m-HfO2, gold-on-hafnium substitution, charge 0, spin 1/2, about C1 symmetry, nucleus: Hf with 7 O at 2.04 to 2.25 Å, 3.49 Å from the atom with the most spin / HSE06 (remark: this charge is never the stable one; the isotropic part lacks core polarization) / ¹⁷⁷Hf principal hyperfine coupling constant (smallest in magnitude) -4.74 MHz / ¹⁷⁷Hf principal hyperfine coupling constant (middle by magnitude) -5.65 MHz / largest-magnitude principal value of the ¹⁷⁷Hf hyperfine tensor -5.91 MHz